First-principles data

Formula	Case	Theory	Remark	Result
thermal ALD of NiSi on Ni/Si-terminated NiSi(111) from Ni(dmap)2, then Si2Cl6, then H2	doses: 10 Pa for 2 s then 100 Pa for 10 s then 100 Pa for 10 s, with 5 s purges, dmap: 1-dimethylamino-2-propoxide	a mean-field microkinetic model on rev-vdW-DF2 (worse than guessing on published processes)	this model missed its lab check; the precursor already loosens a ligand as it lands; the model has no sink for the precursor's carbon, so any that stays limits growth; saturation is unsure, as dense layers rebuild the surface; no growth of NiSi, with solid C favoured; that may be false, as this functional puts deposition too far uphill; not yet steady	net Ni deposition per ALD cycle at 200 °C 0.00 atoms/nm²; net Si deposition per ALD cycle at 200 °C 0.00 atoms/nm²
thermal ALD of Ni2Si on Ni-terminated δ-Ni2Si(100) (axes b < a < c) from Ni(CH2CHCH2)Cp, then SiH4, then H2	doses: 10 Pa for 2 s then 100 Pa for 10 s then 100 Pa for 10 s, with 5 s purges	a mean-field microkinetic model on optB88-vdW//rev-vdW-DF2 (worse than guessing on published processes)	this model missed its lab check; growth from the precursor alone may be false; the precursor already loosens a ligand as it lands; the model has no sink for the precursor's carbon, so any that stays limits growth; saturation is unsure, as dense layers rebuild the surface; self-limited growth, off the film's composition, with solid SiC favoured	net Ni deposition per ALD cycle at 100 °C 2.6 atoms/nm²; net Si deposition per ALD cycle at 100 °C 5.2 atoms/nm²; net Ni deposition per ALD cycle at 200 °C 2.5 atoms/nm²; net Si deposition per ALD cycle at 200 °C 4.9 atoms/nm²; net Ni deposition per ALD cycle at 300 °C 3.2 atoms/nm²; net Si deposition per ALD cycle at 300 °C 6.4 atoms/nm²
NiSi2 growth by thermal ALD from nickel N,N'-dimethylacetamidinate, Ni(Me-amd)2, and then Si3H8 on silicon-terminated NiSi2(111)	doses: 10 Pa for 2 s then 100 Pa for 10 s, with 5 s purges, Me-amd: N,N'-dimethylacetamidinate	a mean-field microkinetic model on RPBE//rev-vdW-DF2 (worse than guessing on published processes)	this model missed its lab check; growth from the precursor alone may be false; the precursor already loosens a ligand as it lands; the model has no sink for the precursor's carbon, so any that stays limits growth; saturation is unsure, as dense layers rebuild the surface; no growth of NiSi2, with solid Si3N4 favoured; that may be false, as this functional puts deposition too far uphill	net Ni deposition per ALD cycle at 100 °C 0.00 atoms/nm²; net Si deposition per ALD cycle at 100 °C 0.00 atoms/nm²